According to harmonic transition-state theory on RPBE//rev-vdW-DF2, the loss of one H atom from adsorbed H₂O to the Mo(110) surface, leaving OH* and H*, at a (CH₃)₃CN precoverage of 2.9 per nm² (1.75 nm² cell) has a log10 of the forward rate constant in s⁻¹ at 200 °C of 9.7, a log10 of the forward rate constant in s⁻¹ at 300 °C of 10.2, a log10 of the forward rate constant in s⁻¹ at 400 °C of 10.5 and a log10 of the reverse rate constant in s⁻¹ at 300 °C, per site at unit coverages of -1.3.
According to r²SCAN+rVV10, the reaction Ti* + 4 F* + Ga(NMe2)3(g) → Ti vacancy + TiF3(NMe2)(g) + GaF(NMe2)2(g) at a top Ti atom (originally bonded to 4 O and 2 F) on anatase TiO₂(101) fluorinated to 10.3 F per nm² (1.16 nm² cell) (remark: this method missed its lab check on which materials etch) has a net reaction energy per atom removed of 3.67 eV.
According to HSE06, the (Mg_Si–C_Si) defect complex in 4H-SiC (space group No. 186) (4H polytype, charge 0, spin 1, on the hexagonal site of Si and the quasi-cubic site of Si, about C1 symmetry, nucleus: C with 3 Si at 1.82 to 1.83 Å and 1 Mg at 2.09 Å, 3.12 Å from the atom with the most spin) (remark: the ground state is unsure) has an A_iso(¹³C) of 7.59 MHz, an anisotropic ¹³C HFC A_aniso (A∥ = A_iso + 2A_aniso) of 7.50 MHz, a local spin population from Voronoi analysis of 0.151 electrons, a net s-electron spin within the atom's projector augmented-wave sphere of 0.005 electrons and a p-projected spin magnetization within the atom's PAW sphere of 0.086 electrons.
At the LAK with a full core hole on r²SCAN geometries level, an O atom (neighbours Ga at 1.85 Å (which has 4 O), Ga at 1.92 Å (4 O), Zn at 1.95 Å (3 O); 1.98 Å from the defect) at an O vacancy (charge +2; the missing O was bonded to 2 Ga and 1 Zn; nearest metals Ga at 2.3 Å, Zn at 2.3 Å, Ga at 2.4 Å, Ga at 3.1 Å and Ga at 3.4 Å) in amorphous Ga-Zn oxide (Ga:Zn = 2:1) (remark: such values missed their lab check; a learned potential made the glass) shows a change in oxygen K-edge X-ray absorption onset energy from that of the same atom without the defect of 0.15 eV and an O K-edge XAS centroid shift vs. the same atom in the defect-free structure of -0.23 eV.
According to HSE06, the (V_Ge–Ga_Ge) defect complex in Ge (at the measured lattice, charge 0, spin 1/2, about Cs symmetry, nucleus: Ge with 3 Ge at 2.48 to 2.53 Å, 3.58 Å from the atom with the most spin, mean of 2 alike) (remark: sensitive to the k-mesh; rough, as it's sensitive to the k-mesh; the isotropic part lacks core polarization) has an a_iso(⁷³Ge) of -43.8 MHz and a uniaxial part (A∥ − A_iso)/2 of the Ge-73 hyperfine tensor of -1.90 MHz.
At the binary-encounter-Bethe (BEB) theory on G0W0 levels//ωB97X-D3(BJ) level, gaseous ZnCpCl (name: chloro(cyclopentadienyl)zinc) (remark: not checked against measurements) shows a rate coefficient for ionization by electron impact (Maxwell–Boltzmann distribution, k_BT_e = 2 eV) of 5.1e-16 m³/s, a rate coefficient for ionization by electron impact (Maxwell–Boltzmann distribution, k_BT_e = 3 eV) of 3.9e-15 m³/s, a rate coefficient for ionization by electron impact (Maxwell–Boltzmann distribution, k_BT_e = 5 eV) of 2.4e-14 m³/s and a rate coefficient for ionization by electron impact (Maxwell–Boltzmann distribution, k_BT_e = 10 eV) of 1.2e-13 m³/s.
According to harmonic transition-state theory on RPBE//rev-vdW-DF2, the reaction Ta((CH3)3CN)(N(CH3)2)2(NH)* → Ta((CH3)3CN)(N(CH3)2)(NH)* + N(CH3)2* on N-terminated ε-TaN(10-11) has a log10 of the forward rate constant in s⁻¹ at 200 °C of 1.1, a log10 of the forward rate constant in s⁻¹ at 300 °C of 3.0, a log10 of the forward rate constant in s⁻¹ at 400 °C of 4.3 and a log10 of the reverse rate constant in s⁻¹ at 300 °C, per site at unit coverages of -10.8.
According to r²SCAN+rVV10, HBr on the unpassivated, W-terminated (0001) surface of WC (coverage 1.14 per nm², intact) (remark: this method missed its lab check; at best metastable, as a reacted form is lower in r2SCAN+rVV10) has an adsorption energy (negative if bound) of -0.50 eV.
At the r²SCAN molecular dynamics level, one impact of a neutral 50 eV Ar atom on low-cristobalite SiO₂(101) carrying 4.9 non-geminal silanols per nm², with 2.5 HCl per nm² added (incident along the normal, aimed at a point 0.1 Å from the highest Si atom, on a line that passes 1.16 Å from H 0.5 Å above the top and 0.81 Å from O 0.1 Å below the top, slab at 0 K, depths below the host's highest atom, negative above it) (remark: one trajectory, not a mean) shows an E_kin,proj(t = 0.8 fs) of 50.01 eV, an E_kin,proj(t = 5 fs) of 49.97 eV, an E_kin,proj(t = 9.2 fs) of 49.73 eV, an E_kin,proj(t = 13.4 fs) of 48.18 eV, an E_kin,proj(t = 17.6 fs) of 40.65 eV and an E_kin,proj(t = 20.3 fs) of 32.62 eV.
According to HSE06 on r²SCAN+rVV10 geometries, Sn-substituted Pca2₁ Hf₀.₅Zr₀.₅O₂, 6.25% of cation sites (clamped to the polar phase's (111) plane at -2% biaxial strain, in its own lowest orientation, one quasi-random Hf15Zr15Sn2O64 cell) (remark: not checked against measurements) has a total energy relative to the ferroelectric orthorhombic (Pca2_1) film of -0.5 meV per formula unit.
At the PBEsol level, antipolar orthorhombic (Pbca) HfO2 with N on 1.56% of the anion sites and H on 1.56% of the anion sites (stress-free, Hf32O62NH cell) (remark: not checked against measurements) shows a pseudocubic lattice parameter, shortest axis of 4.991 Å, a length of the middle pseudocubic axis of 5.053 Å and a maximum pseudocubic lattice parameter of 5.215 Å.
At the r²SCAN ΔSCF on r²SCAN+rVV10 geometries level, an O atom (in C2F3O2; bonded to C, and to Sn of the surface) of the adsorbed product of the step OH* + CF3COOH → O2CCF3* + H2O on rutile SnO₂(110) hydroxylated to 4.7 terminal OH and 4.7 bridging OH per nm² (coverage 0.78 per nm²) (remark: not checked against measurements; the product may have lower forms) shows an E_B(O 1s) − E_B(O 1s, O bonded to C in CF₃COOH gas) of -1.87 eV, an O 1s CLS in the initial-state approximation, relative to O bonded to C in isolated CF₃COOH molecules of 0.02 eV and an O 1s core-level shift minus its initial-state part, relative to O bonded to C in gas-phase CF₃COOH of -1.89 eV.
At the ωB97X-D3(BJ) level, the transition state of the gas-phase ligand metathesis of Al(CH₃)₂Cl with SiF₄ yielding Al(CH₃)ClF and SiF₃CH₃ (singlet path) shows a magnitude of the imaginary vibrational frequency of 119 1/cm, an Al–Si bond length (additional bond between the reactants) of 2.78 Å, a bond order (Mayer) of the additional Al···Si bonding interaction between the reactants of 0.13 and an overall charge on the first reactant's atoms by Hirshfeld (stockholder) partitioning of 0.06 e.
At the r²SCAN ΔSCF on HSE06 geometries level, a Si atom (bonded to 3 C at 1.86 to 1.88 Å and 1 Si at 2.18 Å; bonded to the added Si; 1.4 Å into the 4H-SiC from the interface at the C face (000-1) of 4H-SiC) at Si on C's site (charge 0; 0.4 Å into the 4H-SiC from the interface at the C face (000-1) of 4H-SiC) in a stack of SiO₂ on polar 4H-SiC surfaces (remark: atoms' shifts narrowly missed their lab check; one small model of the interface; the frozen core made Si's shifts 12% too large in test molecules) shows a Si 2p CLS vs. the same atom with the defect absent of -0.68 eV.
According to optB86b-vdW on r²SCAN geometries, Ni on W's site in W (space group Pm-3n) (the lowest of the inequivalent sites) (remark: not checked against measurements) has a solution energy of Ni relative to bulk Ni of 0.49 eV.
At the ωB97M-V//ωB97X-D3(BJ) level, gaseous CrO2(NEtMe)2 (name: bis(ethylmethylamido)dioxochromium) (remark: not checked against measurements; the double hybrid and the other functionals disagree; spin-contaminated) shows a first vertical ionization energy of 7.71 eV and an adiabatic ionization potential of 7.34 eV.